Computed values

With r2SCAN+rVV10 shifted to the HSE06 gap, we obtain for F<sub>2</sub>Ge<sub>2</sub>O [C2/m] a photon energy at which the direct absorption coefficient reaches 1 μm⁻¹ of 4.39 eV, a calculated offset of the absorption onset above the band gap of 0.20 eV, a photon energy at which the direct absorption coefficient reaches 10 μm⁻¹ of 4.74 eV, a direct contribution to the absorption coefficient at 589 nm of 0.00 per μm and an ideal solar cell efficiency for a 0.5 μm thick absorber with direct absorption only of 0.0 %. With r2SCAN, we obtain for Ti<sub>2</sub>Ir<sub>3</sub>Ga<sub>2</sub> intermetallic [R-3m] (remark: metallic, and in good metals electrons carry most of the heat) a Pugh's ratio B/G of 3.41, a longitudinal sound velocity of 4.76 km s⁻¹, a transverse elastic wave velocity v<sub>t</sub> of 2.19 km s⁻¹, a Debye-averaged speed of sound of 2.46 km s⁻¹, a Debye temperature θ<sub>D</sub> of 293 K and a minimum phonon thermal conductivity of 0.81 W/(m·K). With r2SCAN, we obtain for BaPtIn<sub>3</sub> intermetallic [I4mm] an Im ε<sub>inter</sub> at ħω = 0.5 eV of 45, an Im ε<sub>inter</sub> at ħω = 0.75 eV of 25, an Im ε<sub>inter</sub> at ħω = 1 eV of 31, an Im ε<sub>inter</sub> at ħω = 1.25 eV of 34, an Im ε<sub>inter</sub> at ħω = 1.5 eV of 27 and an Im ε<sub>inter</sub> at ħω = 2 eV of 12. Calculations on HfNi<sub>4</sub>Al intermetallic [F-43m] with r2SCAN yield a rigidity modulus of 80.6 GPa, a Young's modulus of elasticity of 213 GPa, a Poisson's ratio σ of 0.32, a theoretical density of 9.69 g/cm³, a B of 197 GPa and a universal anisotropy index A^U of 0.28. Calculations on the cobalt zinc silicide Co<sub>2</sub>Zn<sub>3</sub>Si [Fd-3m] with r2SCAN yield a N(E<sub>F</sub>) of 0.26 per eV per atom. With r2SCAN+rVV10, we obtain for the strontium phosphide SrP<sub>15</sub> [P-1] an EFG V<sub>zz</sub> (Sr) of -4.38 ×10²¹ V/m², a η<sub>Q</sub>(Sr) of 0.36, a Sr quadrupolar coupling magnitude of 32.3 MHz and a maximum strontium nuclear quadrupole resonance (NQR) frequency of 5.33 MHz. With r2SCAN, we obtain for the magnesium gallium hafnium oxide MgGa<sub>2</sub>HfO<sub>6</sub> [R3] a mean Bader atomic volume of magnesium of 4.7 Å3, a mean Bader atomic volume of gallium of 7.2 Å3, a mean Bader atomic volume of hafnium of 10.0 Å3 and a mean Bader atomic volume of oxygen of 12.6 Å3. Calculations on the gold phosphide AuP [Imma] with r2SCAN yield a Pugh's ratio B/G of 2.09, a longitudinal sound velocity of 3.11 km s⁻¹, a transverse elastic wave velocity v<sub>t</sub> of 1.68 km s⁻¹, a Debye-averaged speed of sound of 1.87 km s⁻¹, a Debye temperature θ<sub>D</sub> of 197 K and a minimum phonon thermal conductivity of 0.45 W/(m·K).